When Pt3CoGeSi3 [No. 6] (-1.6% biaxial strain in the (010) plane) is calculated with WC, the electronic DOS in a window of about ±0.2 eV centered on the Fermi energy is 0.282 states/eV per atom.